First-principles data

Task: estimate the r²SCAN on r²SCAN+rVV10 geometries result for a C atom (in C4H13N2OSn; bonded to 3 H and N; one of 4 alike) of the adsorbed product of the step O-Sn(NMe2)3* + H2O → O-Sn(NMe2)2(OH)* + HNMe2 (earlier: Sn(NMe2)4 binds at O-H and loses NMe2 as HNMe2) on OH-terminated α-cristobalite SiO2(101) bearing 4.9 single Si–OH groups per square nanometer (coverage = 0.61/nm2) (remark: the product may have lower forms).
Answer: Bader charge on C in the ground state 0.29 e, final-state Bader charge of C, including the core-hole charge -0.76 e, core-hole-induced increase in the adsorbate's Bader electron count (overestimates CT) 0.10 and spread of the C 1s initial-state shifts across like atoms (highest minus lowest) 0.24 eV

Task: estimate the r²SCAN on r²SCAN+rVV10 geometries result for a C atom (bonded to 3 H and C; one of 3 alike) of intact adsorbed tBuNH2 on clean Ru(0001) (coverage = 0.99/nm2).
Answer: Bader charge on C in the ground state 0.04 e, final-state Bader charge of C, including the core-hole charge -1.10 e, core-hole-induced increase in the adsorbate's Bader electron count (overestimates CT) 0.39 and spread of the C 1s initial-state shifts across like atoms (highest minus lowest) 0.09 eV